With r2SCAN+U, we obtain for Ca2ErO6U (No. 146) a μ_U (excl. 4f moments) of 0.90 Bohr magnetons.
With r²SCAN, we obtain for CrNb2Ru (No. 123) a mean atoms-in-molecules (AIM) charge on Nb of 0.77 e, a mean atoms-in-molecules (AIM) charge on Cr of -0.30 e and a mean atoms-in-molecules (AIM) charge on Ru of -1.23 e.